{"compound": "NbPtSi(010)", "space_group": "Pnma", "system": "9.5 Å thick", "method": "r²SCAN", "work function φ [eV]": 4.6}
{"compound": "In₆N₂P₃As", "space_group": "P3m1", "system": "S_N (site 2 of 2), 1-in-8 replacement", "method": "r²SCAN", "lattice parameter a [angstrom]": 4.029, "length of lattice vector c [angstrom]": 19.73, "average distance from the dopant site to its 4 nearest neighbors [angstrom]": 2.671, "per-atom volume change ΔV/V0 [%]": 2.349}
{"compound": "MgCd₂SSe₂", "space_group": "Cmc2₁", "method": "HSE03", "calculated Eg (direct) [eV]": 2.228}
{"compound": "Ba₂Ru₇O₁₈", "space_group": "P1̄", "method": "PBEsol", "density of states within about 0.4 eV of the Fermi energy [states/eV per atom]": 0.627, "maximum atom-resolved spin moment [μ_B]": 0.000}
{"compound": "V₃Mo", "space_group": "Fm3̄m", "system": "v_Mo×, 32-atom supercell", "method": "HSE06", "density of states within about 0.4 eV of the Fermi energy [states/eV per atom]": 1.074}
{"compound": "BiSb₂GaTe₆", "space_group": "P1", "method": "rVV10", "density of states within about 0.4 eV of the Fermi energy [states/eV per atom]": 0.191}
{"compound": "Hf₈Si", "space_group": "I4/mmm", "system": "Ti_Hf (next to 10 Hf and 2 Si), 1-in-24 replacement", "method": "PBEsol", "density of states within about 0.4 eV of the Fermi energy [states/eV per atom]": 1.006}
{"compound": "SrBiSe₂F", "space_group": "P4/nmm", "method": "HSE06+D3", "lattice parameter a [angstrom]": 4.128, "length of lattice vector c [angstrom]": 14.63, "volumetric mass density [g/cm^3]": 6.309, "average nearest-neighbor distance ⟨dNN⟩ [angstrom]": 2.636, "average spacing between neighboring layers [angstrom]": 14.63}
{"compound": "Y₃PdZn₂(110)", "space_group": "P4/mmm", "system": "7.5 Å thick", "method": "optB88-vdW", "remark": "doubtful", "density of states within about 0.2 eV of the Fermi energy [states/eV per atom]": 0.954}
{"compound": "NiAs-type ScTe", "system": "Mn_Sc, 1-in-18 replacement", "method": "PBEsol", "remark": "doubtful", "net spin magnetic moment per cell [μ_B]": 3.47}
{"compound": "cubic In₂Ge₂O₇", "method": "r²SCAN+D3(BJ)-ATM", "calculated widest band gap in the vicinity of the Fermi level [eV]": 2.071, "calculated E_gap (HOMO-LUMO) [eV]": 2.071, "measured": "In2Ge2O7 (C2/m): band gap 4.43 eV"}
{"compound": "Ti₄CoIr₃As₄", "space_group": "P4̄3m", "method": "SevenNet-l3i5+D3(BJ) (machine-learned potential)", "compression modulus [GPa]": 154}
{"compound": "Sr₂Rh", "system": "(111)-oriented slab, roughly 8 Å in thickness, outermost Sr sites occupied by La", "method": "WC", "work function φ [eV]": 2.7}
{"compound": "NbWAl₆", "space_group": "C2/m", "method": "rSCAN", "density of states within about 0.4 eV of the Fermi energy [states/eV per atom]": 0.369}
{"compound": "SrZn2", "space_group": "P63/mmc", "system": "Mg substituting for Zn (6-fold site), 1 in 24", "method": "HSE12", "density of states within about 0.4 eV of the Fermi energy [states/eV per atom]": 0.409}
{"compound": "BaSr3Se3Te", "space_group": "Pmmm", "method": "AM05", "remark": "doubtful: it includes the strain energy of another functional's geometry", "ΔEf [eV per atom]": -1.9}
{"compound": "CsY₂TlSe₄(112̄0)", "space_group": "P6̄m2", "system": "8.3 Å thick", "method": "optPBE-vdW", "remark": "doubtful: it includes the strain energy of another functional's geometry", "surface energy σ [J m-2]": 0.6}
{"compound": "In2AlP3", "space_group": "P21", "system": "neutral Al vacancy, 24-atom cell", "method": "PBEsol", "average outward displacement of the defect's nearest neighbors [angstrom]": -0.630, "maximum atomic displacement in the host lattice [angstrom]": 2.209}
{"compound": "Ru₂Ni₃CuAl₆", "space_group": "P4mm", "system": "V_Ru× (site 1 of 2), 48-atom supercell", "method": "AM05", "density of states within about 0.4 eV of the Fermi energy [states/eV per atom]": 0.404}
{"compound": "SiSbTe₃", "space_group": "R3̄", "system": "free-standing 2D crystal, 2-layer-thick film", "method": "r²SCAN+D3(BJ)", "cleavage energy Ecl [J m-2]": 0.3}
{"compound": "BaPt₂Sb₂(110)", "space_group": "C2/m", "system": "4.8 Å thick", "method": "r²SCAN+rVV10+SOC", "remark": "doubtful: it includes the strain energy of another functional's geometry", "surface energy σ [J m-2]": 0.7}
{"compound": "KZnB3O6", "space_group": "P-1", "system": "neutral Zn interstitial, 44-atom cell, from the pure elements", "method": "r²SCAN", "E_form [eV]": 2.4}
{"compound": "La3Ga2Ge4", "space_group": "C2/m", "method": "r²SCAN", "shortest interatomic distance d_min [angstrom]": 2.533}
{"compound": "KRhSe2", "space_group": "R3m", "system": "(11-20) surface, 7.7 Å film", "method": "r²SCAN", "calculated band gap [eV]": 0.6}